First-principles data

## Sr2TiIrO6 (space group P4/mcc)
DFT (r2SCAN) results
remark: doubtful: the average over energy may be far from the value at the Fermi level itself, and can even change the other way
density of states N(E) averaged over approximately EF ± 0.4 eV: 0.306 states/eV per atom

## Ga5AlN5As (space group Cm)
DFT (LDA) results
density of states N(E) averaged over approximately EF ± 0.4 eV: 0.051 states/eV per atom

## Ba4BiSb (space group I4mm)
DFT (PBE) results
density of states N(E) averaged over approximately EF ± 0.4 eV: 0.616 states/eV per atom

## HfMgZn4 (space group Pmma), +1.5% biaxial strain in the (001) plane, other dimensions held
DFT (PBE) results
density of states N(E) averaged over approximately EF ± 0.4 eV: 0.499 states/eV per atom
E_strain: 4.128 meV atom⁻¹
mean in-plane normal stress in the tension-positive convention: 2.757 GPa

## Hf2ZrTiSe8 (space group P-3m1), (0001) biaxial strain, ε = -2.4%
optB88-vdW results
density of states N(E) averaged over approximately EF ± 0.4 eV: 0.201 states/eV per atom
E_strain: 12.49 meV atom⁻¹
mean in-plane normal stress in the tension-positive convention: -3.375 GPa

## ZrHf7Si8 (space group Pmmm)
DFT (PBEsol) results
density of states N(E) averaged over approximately EF ± 0.4 eV: 0.499 states/eV per atom

## Ti2VSnSe8 (space group P-3m1), on the lattice of Hf2VSnSe8
PBE+D3(BJ) results
density of states N(E) averaged over approximately EF ± 0.4 eV: 0.451 states/eV per atom
spin polarization ratio near the Fermi energy: 38.54 %
largest local spin magnetic moment μ_spin: 1.352 μB

## WMo2VS8 (space group Imm2), -3.6% biaxial strain in (010), no Poisson relaxation
DFT (r2SCAN) results
density of states N(E) averaged over approximately EF ± 0.4 eV: 0.236 states/eV per atom

## Hf3Nb2S10 (space group I4/mmm)
SCAN results
density of states N(E) averaged over approximately EF ± 0.4 eV: 0.652 states/eV per atom

## Zr2Mo2C3Si (space group P6_3mc), uniaxial strain ε = -1% along [0001]
DFT (PBEsol) results
density of states N(E) averaged over approximately EF ± 0.4 eV: 0.364 states/eV per atom
E_strain: 1.135 meV atom⁻¹
uniaxial stress (+ tensile, − compressive): -2.843 GPa

## SiSe2 (space group Pa-3)
DFT (LDA) results
density of states N(E) averaged over approximately EF ± 0.4 eV: 0.398 states/eV per atom
structural energy difference relative to the Ibam form: 291.6 meV atom⁻¹

## WTe3O12 (space group Pmm2)
rev-vdW-DF2 results
remark: doubtful
density of states N(E) averaged over approximately EF ± 0.4 eV: 0.218 states/eV per atom

## SrAlSn (space group P6_3/mmc), keeping the SrGaSn lattice
LAK results
density of states N(E) averaged over approximately EF ± 0.4 eV: 0.228 states/eV per atom

## ZrTiNb4N6 (space group C2), at 3 GPa
WC results
density of states N(E) averaged over approximately EF ± 0.4 eV: 0.378 states/eV per atom

## WMoTe4 (space group P2_1/m), (001) biaxial strain, ε = -0.8%
PBE+D3(BJ) results
density of states N(E) averaged over approximately EF ± 0.4 eV: 0.325 states/eV per atom
E_strain: 1.574 meV atom⁻¹
mean in-plane normal stress in the tension-positive convention: -1.211 GPa

## TaNb3V2N6 (space group P3m1), +1.5% biaxial strain in (0001), no Poisson relaxation
DFT (PBE) results
density of states N(E) averaged over approximately EF ± 0.4 eV: 0.199 states/eV per atom
E_strain: 10.35 meV atom⁻¹
mean in-plane normal stress in the tension-positive convention: 10.72 GPa

## TiSSe (space group Imm2)
DFT (PBE) results
density of states N(E) averaged over approximately EF ± 0.4 eV: 0.395 states/eV per atom

## RhCu3Al8 (space group C2)
optB88-vdW results
density of states N(E) averaged over approximately EF ± 0.4 eV: 0.361 states/eV per atom

## Fe5Pt2Ni4Ag (space group Pmm2), [010]–[001] shear strain: +0.75%
TPSS results
density of states N(E) averaged over approximately EF ± 0.4 eV: 0.770 states/eV per atom
spin polarization ratio near the Fermi energy: -49.35 %
largest local spin magnetic moment μ_spin: 2.844 μB

## HfNbO4 (space group Pmn21), on the lattice of HfTiO4
DFT (PBEsol) results
density of states N(E) averaged over approximately EF ± 0.4 eV: 0.404 states/eV per atom

## AuO2 (space group Fd-3m)
DFT (PBEsol) results
remark: doubtful
density of states N(E) averaged over approximately EF ± 0.4 eV: 0.912 states/eV per atom

## pyrite-type OsS2 (space group Pa-3)
DFT (PBEsol) results
remark: doubtful
density of states N(E) averaged over approximately EF ± 0.4 eV: 0.057 states/eV per atom

## Mo3VS4Se4 (space group P3m1), (0001) biaxial strain, ε = +0.5%
DFT (LDA) results
density of states N(E) averaged over approximately EF ± 0.4 eV: 0.207 states/eV per atom
spin polarization ratio near the Fermi energy: -5.61 %
largest local spin magnetic moment μ_spin: 0.305 μB

## InBeN (space group P2_1/c), keeping the LiBeN lattice
DFT (PBEsol) results
density of states N(E) averaged over approximately EF ± 0.4 eV: 0.137 states/eV per atom

## SbB7P8 (space group Imm2)
DFT (LDA) results
density of states N(E) averaged over approximately EF ± 0.4 eV: 0.218 states/eV per atom

## TiTaSi4 (space group C2/m), (001) biaxial strain, ε = +0.5%
DFT (PBE) results
density of states N(E) averaged over approximately EF ± 0.4 eV: 0.410 states/eV per atom

## TiTaW2 (space group P-3m1), -1% uniaxial strain along [11-20]
LAK results
density of states N(E) averaged over approximately EF ± 0.4 eV: 0.966 states/eV per atom
E_strain: 0.752 meV atom⁻¹
uniaxial stress (+ tensile, − compressive): -1.457 GPa

## TiNb3O8 (space group Immm), (001) biaxial strain, ε = -2%
DFT (r2SCAN) results
density of states N(E) averaged over approximately EF ± 0.4 eV: 0.289 states/eV per atom
E_strain: 18.31 meV atom⁻¹
mean in-plane normal stress in the tension-positive convention: -13.11 GPa

## TaTiN2 (space group P-6), (0001) biaxial strain, ε = -1.5%
DFT (PBE) results
density of states N(E) averaged over approximately EF ± 0.4 eV: 0.336 states/eV per atom

## Zr3Al3C5 (space group P6_3/mmc), uniaxial strain ε = +2% along [0001]
DFT (r2SCAN) results
density of states N(E) averaged over approximately EF ± 0.4 eV: 0.086 states/eV per atom
E_strain: 5.159 meV atom⁻¹
uniaxial stress (+ tensile, − compressive): 6.689 GPa

## TiTaNbRu3 (space group Pmm2), -2.25% biaxial strain in the (001) plane
DFT (PBE) results
density of states N(E) averaged over approximately EF ± 0.4 eV: 0.725 states/eV per atom

## Zr3Ti4N7 (space group Immm), (100) biaxial strain, ε = -1%
DFT (PBE) results
density of states N(E) averaged over approximately EF ± 0.4 eV: 0.390 states/eV per atom
E_strain: 3.793 meV atom⁻¹
mean in-plane normal stress in the tension-positive convention: -5.583 GPa